First-principles data

* gas-phase DEA reaction CoI(CO)2 + e⁻ → Co(CO)2⁻ + I: CCSD(T)//ωB97X-D3(BJ) (remark: not checked against measurements; a ground state's spin is unsure) thermodynamic energy threshold E_thr at 0 K 1.87 eV